DFT results

When the reaction O-MoCl4* + H2O → O-MoCl3(OH)* + HCl (co-reactant's ligand exchange; following O-H* + MoCl5 → O-MoCl4* + HCl; the grafted Mo is bonded to two O of the surface) on hydroxylated monoclinic HfO2(-111), with 2.3 terminal OH and 2.3 bridging OH per nm² (1.31 nm² cell) is calculated with ωB97M-V//r2SCAN+rVV10 (remark: not checked against measurements), the energy of adsorption before reaction, with negative values for bound states is -1.32 eV, the energy of the separated products relative to the separated reactants is 0.41 eV, the best-site reaction energy including product desorption, from separated reactants to separated products (best of the sites found) is -0.13 eV, the reaction energy to the adsorbed product state, referenced to the separated reactants, before desorption is 0.13 eV and the desorption energy E_des (gaseous product) is 0.28 eV.
When an interstitial Au atom in alpha-alumina (space group R-3c) (net spin moment: 0 μB for charge +3, 1 μB for charge +2, metastable defect configuration for charge +2) is calculated with DD-r2SCAN (remark: the same atoms are lower as another defect; such values missed their lab check), the vertical emission energy for recombination of a conduction band electron with the defect in charge state +3 is 4.39 eV, the vertical photoionization energy for electron emission from charge state +2 is 8.44 eV, the vertical PL energy, valence band hole captured by the defect at q = +2 is 1.71 eV and the vertical optical transition energy for hole ionization at q = +3 is 5.76 eV.
When the etch step (*O)2(*S)SiF + HF(g) + H2O(g) → (*O)(*S)SiF2 + *OH + H2O(g) (HF breaking the Si-O back bond, with H2O as the proton's relay; S in place of one of the site's O neighbours) on hydroxylated α-cristobalite SiO2(101) surface with a single-silanol density of 4.9 OH/nm² (1.63 nm² surface cell) is calculated with rev-vdW-DF2//r2SCAN+rVV10 (remark: not checked against measurements), the total co-adsorption energy of the two molecules in the initial state, negative for binding is -1.19 eV, the ΔE (separated reactants → separated products) is 0.14 eV, the energy of the separated products relative to the separated reactants, at the most favourable site found is -0.26 eV and the reaction energy to the adsorbed products, referenced to the separated reactants, excluding desorption is -0.22 eV.
When an In atom (neighbours O at 2.08, 2.13, 2.13, 2.22 and 2.39 Å; nearest metal Zn at 3.13 Å; 2.81 Å from the defect) at an O vacancy holding one H (charge 0; as H on metal; the missing O was bonded to 3 In and 1 Ga; nearest metals In at 1.9 Å, Zn at 2.1 Å, In at 2.3 Å, Ga at 3.0 Å and Ga at 3.5 Å) in low-density amorphous InGaZnO4 (5.53 g/cm³) is calculated with HSE06 on r2SCAN geometries (remark: a learned potential made the glass; this form is never the stable one in HSE06), the s-channel spin population in the atom's projector augmented-wave sphere is 0.011 electrons, the p-electron spin moment of the atom within its PAW sphere is 0.006 electrons and the local d spin magnetization in the PAW sphere is 0.001 electrons.